Calculated properties

We ran r2SCAN+rVV10+SOC on the (100) Ba$_{2}$MgS$_{2}$I$_{2}$ surface [I4/mmm, no. 139] (5.0 Å thin film) and found that its electron affinity χ is 2.3 eV.
We ran HISS on a free-standing 2D crystal of ZrP$_{2}$O$_{6}$F$_{2}$ and found that its electron affinity χ is 2.9 eV.
We ran HSEsol on the (001) pyrite-type SiN$_{2}$ surface (6.7 Å thin film) and found that its electron affinity χ is 2.1 eV.
When a (010) slab of strontium silver bismuth selenide SrAgBiSe$_{3}$ [P2$_{1}$/m, no. 11] (4.2 Å thin film) is calculated with r2SCAN+D3(BJ), the electron affinity χ is 3.4 eV.
When the (11$\bar{2}$0) RbCaCO$_{3}$F surface [P$\bar{6}$m2, no. 187] (7.7 Å thin film) is calculated with r2SCAN+D3(BJ)-ATM, the electron affinity χ is 1.3 eV.
We ran r2SCAN meta-GGA on the (010) Rb$_{2}$ZrCl$_{4}$Br$_{2}$ surface [C2/m, no. 12] (3.6 Å thin film) and found that its electron affinity χ is 3.4 eV.
When the (010) ordered Mg$_{0.4}$Cd$_{0.4}$Hg$_{0.2}$S surface [Cm, no. 8] (8.2 Å thin film) is calculated with HISS, the electron affinity χ is 3.7 eV.
When the (010) ordered ZnS$_{0.2}$Se$_{0.4}$Te$_{0.4}$ surface [Cm, no. 8] (6.1 Å thin film) is calculated with SOGGA (remark: doubtful: the result may owe much to the strain of another method's geometry), the electron affinity χ is 3.6 eV.
We ran optB88-vdW on a (111) slab of cubic diamond (C) (6.2 Å thick hydrogen-passivated film) and found that its electron affinity χ is 1.3 eV.
We ran HISS on the (11$\bar{2}$0) ordered Cd$_{0.75}$Zn$_{0.25}$S surface [R3m, no. 160] (4.0 Å thin film) and found that its electron affinity χ is 3.4 eV.
When the (100) ordered Ga$_{0.6}$Al$_{0.4}$P surface [C2, no. 5] (8.6 Å thin film) is calculated with r2SCAN meta-GGA, the electron affinity χ is 3.6 eV.
We ran HSE06 hybrid DFT on a (11-20) film of LiCeCu2P2 (about 8 Å thick, with La for the outermost Ce) (remark: doubtful) and found that its electron affinity χ is 3.1 eV.